DFT results

zinc-blende gallium arsenide in F-43m, no. 216, Ga<sub>As</sub>-S<sub>As</sub> pair, charge state +1, Cs symmetry / HSE06 at r²SCAN's lattice (remark: the ground state's spin is unsure) / ⟨d(S–Ga)⟩ (defect S, 4 neighbors, 64-site cell, 1 k-point) 2.468 Å